DFT results

C adatom on Al/Co-terminated CoAl(110) at an initial O coverage of 6.6 nm⁻², 0.91 nm² cell | rev-vdW-DF2 (remark: this method missed its lab check on clean surfaces) | formation energy relative to CH4(g) and H2(g): 1.41 eV | weakening of adsorption relative to the clean surface (positive if weaker): -0.07 eV
bare CoSi2(111), ending in a Si-Co-Si trilayer, ordered monolayer of the thiol C6H6S (R-SH → RS* + ½ H2, R = phenyl), 4.1 molecules per nm², 2 per cell | optB88-vdW on rev-vdW-DF2 geometries (remark: this kind of calculation missed its lab check; such changes were mostly too negative; noisy by about 0.05 eV) | work function shift ΔΦ on coating: -1.72 eV
(110)-oriented CuBr surface, reaction Cu(hfac)* → Cu vacancy + Cu(hfac)(g) at a top Cu atom (originally bonded to 3 Br), 1.78 nm² cell | RPBE//r2SCAN+rVV10 (remark: not checked against measurements; a state may be metastable; the whole slab distorted, so it may not be the real surface) | ΔE_des of the etch product: 0.15 eV
isolated Ti atom adsorbed at the B-type ledge of Rh(111) (triangular microfacet geometry) | transition-state theory on PBEsol (remark: the same calculation in r2SCAN+rVV10 missed its lab check on barriers) | Γ_hop per path on the terrace at 25 °C: 2.9e+07 s⁻¹ | Γ_hop per path on the terrace at 100 °C: 2.9e+08 s⁻¹ | Γ_hop per path on the terrace at 250 °C: 4.1e+09 s⁻¹ | Γ_hop per path on the terrace at 400 °C: 1.8e+10 s⁻¹
Si(001)/Si4O5N2 interface, Si dangling bond (backed by three Si, a centre of the Pb family) with added O near the interface, 0.9 Å into the Si from interface 1 | HSE (remark: one site in one model; shallow levels aren't counted; a lower structure may be missing; the passivant also bonds to other atoms; its rebonding leaves an atom further out short of a bond) | preferred charge state for a Fermi level at the Si valence-band edge: 1 e | equilibrium defect charge for the Fermi level at EC of Si: -1 e
the reaction Si3H8* → SiH3SiH2* + SiH3* on Ni-terminated δ-Ni2Si(100) (axes b < a < c) precovered with 5.7 CO per nm², 1.05 nm² cell | rev-vdW-DF2 (remark: not checked against measurements; the layer rearranges into a higher form than its reference, and a lower one may exist; it may split as it lands) | reaction energy E_rxn, non-interacting separate adsorbates: -1.31 eV
bare (0001)-oriented ruthenium surface, ordered monolayer of the carboxylic acid C7H5F9O2 (R-COOH → RCOO* + ½ H2, R = 1H,1H,2H,2H-perfluorohexyl), 3.17 molecules per nm², 2 per cell | rev-vdW-DF2 (remark: this kind of calculation missed its lab check; such tilts were far too large) | average tilt of the tails away from the perpendicular to the surface: 36.5 degrees
N_Si–H complex near the Si(001)/Si3N4 interface, 4.3 Å into the Si from interface 1 | HISS (remark: one site in one model; the passivant doesn't stay bonded at the defect; the same calculation in HSE06 missed its lab check) | Fermi energy relative to the Si VBM at which charge states +2 and 0 are equally stable: 0.40 eV
Ru(CO)5 on RuAl(100) with Al termination and an Ru precoverage of 22.3 per nm², 1.61 nm² cell | optB88-vdW//rev-vdW-DF2 (remark: the same calculation in rev-vdW-DF2 missed its lab check on clean surfaces; the program warned about an electronic state; an adsorbed state may be short-lived; it may split as it lands; the search may have missed a lower arrangement of the layer) | adsorption energy, with more negative values meaning stronger binding: -5.77 eV | weakening of adsorption relative to the clean surface (positive if weaker): -3.62 eV
(110)-oriented germanium in which every top surface atom carries one H atom, etch step F2(g) → F (on the site's neighbour Ge) + F (on the site's own Ge), with the surface's Ge-Ge (the named bond) parted (the first reaction of F2 near the Ge-Ge chain bond of (*Ge)(*GeH)2GeF), 1.36 nm² cell | r2SCAN+rVV10 (remark: its k-points omit Γ, so the gap may be too wide) | vacuum-aligned HOMO level of the starting slab: -5.18 eV | lowest unoccupied level of the slab relative to the vacuum level before reaction: -3.05 eV
Na+Sc co-substituted ZnO in the zinc blende structure (cation site fractions: Na 8.33%, Sc 8.33%), stress-free, one quasi-random Zn40Na4Sc4O48 cell | r2SCAN+rVV10 | effective CN of Zn: 3.9 | average bond length of Zn: 1.967 angstrom | effective CN of Sc: 4.0 | average bond length of Sc: 1.984 angstrom | effective CN of Na: 4.0 | average bond length of Na: 2.203 angstrom
EtOH adsorbed on diamond(111), with one H on each top C atom, coverage 1.14 per nm², intact | r2SCAN+rVV10 | adsorption-induced deformation energy of the surface: 0.00 eV | E(adsorbate in adsorbed geometry) − E(relaxed free adsorbate): 0.00 eV | interaction energy of the strained adsorbate and surface in the distortion/interaction analysis: -0.25 eV | ΔEc,nl on adsorption (nonlocal dispersion term): -0.19 eV
rutile SnO2, clean (110) surface, ordered monolayer of the carboxylic acid C7H5F9O2 (R-COOH → RCOO* + H*, R = 1H,1H,2H,2H-perfluorohexyl, H* on a surface anion), 1.86 molecules per nm², 2 per cell | optB88-vdW on rev-vdW-DF2 geometries (remark: this kind of calculation missed its lab check; sensitive to the slab's thickness; such changes were mostly too negative) | work function change upon coating (vacuum level shift, no band bending): -1.53 eV
PtAl2 in Fm-3m, Cd_Pt | optB86b-vdW on r2SCAN geometries (remark: not checked against measurements) | heat of solution of cadmium (references: bulk Cd and bulk Pt): 3.14 eV
Sr+Si co-substituted GaN in the zinc blende structure (cation site fractions: Sr 8.33%, Si 8.33%), stress-free, one quasi-random Ga40Sr4Si4N48 cell | LDA (remark: not checked against measurements) | energy relative to the wurtzite phase: -6.3 meV per formula unit
a shorted capacitor of polar (Pca21) Hf0.5Zr0.5O2 (111) between Ir(111) electrodes, 6 cation planes thick, ordered alloy, fcc Ir strained to fit the film, abrupt single-domain model, polarization counted from cubic fluorite, with 1/2 N added for each outermost cation at its top interface, polarized toward the top interface | PBEsol on r2SCAN+rVV10 geometries (remark: not checked against measurements; includes any change in the interface's reconstruction) | energy relative to the stoichiometric interface (N2 reference at 0 K, uncorrected): 0.08 eV per N added